Simulation summary

Compound; Symmetry; Case; Method; d_NN(Bi–Zn) at q = -1 [Å]; Magnitude of the Bi displacement from its lattice site for defect charge -1 [Å]
ordered Mg0.125Zn0.875Se; F-43m; bismuth replacing zinc, ordered alloy, Wyckoff position 4b, coordinated by 4 Se at an average distance of 2.47 Å; DD-RSH-CAM; 2.77; 0.78